DFT results

compound & system & method & remark & result \\
\hline
Lu-doped wurtzite GaN with Lu on 8.33% of cation sites & zero stress, single Ga$_{44}$Lu$_{4}$N$_{48}$ SQS, homogeneous polarization switching via the nonpolar h-BN-like phase & DFT (PBEsol) & not checked against measurements & switching barrier 393.9 meV per formula unit; energy of the reversed state relative to the start, with the dopants left in place 0.0 meV per formula unit; spontaneous polarization (half the charge switched along c) 128.5 μC/cm² \\
amorphous In-Ga-Zn oxide (In:Ga:Zn = 2:2:1) & In atom (with a share of the trapped electrons; neighbours O at 2.10, 2.12, 2.32 and 2.40 Å; nearest metal In at 2.77 Å; 2.47 Å from the defect) at interstitial H (charge -1; as a hydroxyl; nearest metals In at 2.5 Å, In at 2.7 Å, Ga at 2.8 Å, In at 2.8 Å and In at 2.9 Å) & r2SCAN meta-GGA & a learned potential made the glass; metals trap two of the electrons, and in HSE06 such forms are almost never as stable as charge +1 & gain of s electrons in the atom's sphere (relative to the same atom without the defect) 0.12 \\